First-principles data

HSE03 gives a (001)-oriented surface of Nb2W [No. 139] (film 19.4 angstroms in thickness) a density of states N(E) averaged over approximately EF ± 0.2 eV of 0.831 states/eV per atom.
rev-vdW-DF2 predicts that a (110)-oriented surface of LaRhGe [No. 109] (film 7.6 angstroms in thickness) has a density of states N(E) averaged over approximately EF ± 0.2 eV of 0.652 states/eV per atom.
HSE12s gives ordered In0.5Ga0.5Bi [No. 12] a density of states N(E) averaged over approximately EF ± 0.2 eV of 0.387 states/eV per atom.
DFT (r2SCAN) predicts that a (010)-oriented surface of CrCoP [No. 62] (film 7.0 angstroms in thickness) has a density of states N(E) averaged over approximately EF ± 0.2 eV of 0.751 states/eV per atom, a near-EF spin polarization of -0.45 % and a maximum site-projected spin moment of 3.261 μ_B.